Computed values

hybrid DFT (HSE06) predicts that the Ag interstitial in tetragonal Al$_{2}$SbAs [P-4m2] (atomically ordered alloy) has a distance from the Ag atom to its nearest neighbour, Al (charge +1) of 2.72 Å.